## Sr2ZrTiN4 (P4mm)
the study of doping limits (r2SCAN, against HSE06's band edges) results
p-type doping limit above the valence-band top: 0.32 eV
n-type doping limit below the conduction-band bottom: -0.96 eV

## Sc10C3O8 (#2)
r2SCAN results
calculated band gap: 0.00 eV